Co [P63/mmc], cleavage through a sheet of Ag on Co sites in the (0001) plane, 4.78 Ag per nm² or 1 per 4 primitive cells of the plane, neutral cell, cut between atomic planes 1.98 Å apart by RPBE on rescaled PBEsol geometries (remark: not checked against measurements) => change in work of separation per Ag solute atom vs. the undoped crystal, without surface relaxation -0.83 eV, maximum traction under rigid separation (estimated at the PBEsol peak-traction opening) 25.1 GPa, relative shift of the maximum traction from the pure-crystal value, estimated at the opening of maximum traction in PBEsol -13.3 %